Calculated properties

Within r²SCAN+U, CaFe3O(PO4)3 (P21/m) (at 600 K) is found to have a median free path (heat carriers) of 5.5 nm, a median speed (heat carriers) of 2.9 km/s and a median lifetime (heat carriers) of 1.9 ps. Within r²SCAN+rVV10, InCuSrSe₃ (P2₁/m) is found to have a mean phonon frequency (Sr) of 106 cm-1, a mean phonon frequency (Cu) of 123 cm-1, a mean phonon frequency (In) of 110 cm-1 and a mean phonon frequency (Se) of 134 cm-1. IrScSrO₆ (P312) was studied in DFT-r2SCAN, where its rms displacement at 298 K (Sr, c) equals 0.082 Å, its rms displacement at 298 K (Sr, perpendicular to c) equals 0.103 Å, its rms displacement at 298 K (Sc, c) equals 0.111 Å, its rms displacement at 298 K (Sc, perpendicular to c) equals 0.082 Å, its rms displacement at 298 K (Ir, c) equals 0.092 Å and its rms displacement at 298 K (Ir, perpendicular to c) equals 0.070 Å. Ag2CdSnS4 (I-42m) (at 300 K) was studied in r²SCAN+rVV10, where its frequency below which heat is carried in 100 nm grains (50%) equals 46 cm-1 and its frequency below which heat is carried in 100 nm grains (90%) equals 125 cm-1. IrLaSi (P2₁3) was studied in PBEsol+SOC, where its root mean square Fermi speed equals 0.33 ×10⁶ m/s, its coupling weighted logarithmic mean phonon energy equals 10 meV, its coupling weighted root mean square phonon energy equals 18 meV, its lambda times mean square phonon energy equals 120 meV², its phonon energy below which half of lambda lies equals 9.3 meV and its highest phonon energy equals 52 meV. Within DFT-r2SCAN, RuY₃ (Pnma) is found to have an electron phonon coupling lambda of 0.37, a three lowest branches share of lambda of 17 %, a superconducting temperature of 0.11 K, a superconducting temperature anisotropic of 0.10 K, a superconducting temperature by McMillan's formula of 0.12 K and a superconducting temperature by Allen and Dynes formula of 0.12 K. Within r²SCAN+rVV10, leiteite zinc metaarsenite (calculated at 300 K) is found to have a lattice thermal conductivity of 3.4 W/(m K), an isotopically pure lattice thermal conductivity of 3.4 W/(m K), a lattice thermal conductivity in 100 nm grains of 2.5 W/(m K), a lattice thermal diffusivity of 1.5 mm²/s, an isochoric heat capacity of 2.26 MJ/(m³ K) and a heat capacity weighted anharmonic linewidth percent of frequency of 2.0. Within r²SCAN+SOC, bulk Janus 3R-molybdenum sulfoselenide (remark: The undoped crystal's own electrons and holes change the coefficient by 10 μV/K or more up to 10¹⁸ per cm³ at 900 K, and the second set's often at heavier doping and lower temperature too. Those values hang on the gap, and on giving electrons and holes the same relaxation time. r2SCAN usually makes a gap too narrow. HSE06 gives these bands a gap of 1.34 eV) is found to have a undoped Seebeck coefficient (600 K) of -116 μV/K and a undoped Seebeck coefficient (900 K) of -64 μV/K.